| Compound | Space group | Method | Remark | Formation energy per atom [eV atom⁻¹] |
|---|---|---|---|---|
| Mn4FeNi3Ge4 | No. 44 | SevenNet-0 (machine-learned potential) | - | -0.22 |
| Sr2TaTiNi2As4 | No. 21 | r2SCAN+rVV10 | - | -0.88 |
| Sc3Co2Pd | P4/mmm | hybrid DFT (HSE06) | doubtful: it includes the strain energy of another functional's geometry | -0.70 |
| BaP3 | No. 12 | PET-OMat-S (machine-learned potential) | - | -0.69 |
| Pt2Au3 | R-3m | DFT (PBEsol) | - | 0.02 |
| Zr4SnPN2 | P-6m2 | DFT (r2SCAN) | - | -1.44 |
| Ru2Co2CuAl5 | No. 123 | hybrid DFT (HSE06) | doubtful: it includes the strain energy of another functional's geometry | -0.60 |
| V4Co4Ni | I4/mmm | DFT (r2SCAN) | - | -0.04 |
| PbCu2O2 | I41/amd | DFT (PBEsol) | - | -0.64 |
| CuGePSe | No. 160 | hybrid DFT (HSE06) | doubtful: it includes the strain energy of another functional's geometry | -0.21 |
| PtCo2Ru2Al5 | No. 12 | DFT (r2SCAN) | - | -0.46 |
| Ba2Ag3HgGa6 | No. 187 | r2SCAN-L | doubtful: it includes the strain energy of another functional's geometry | -0.23 |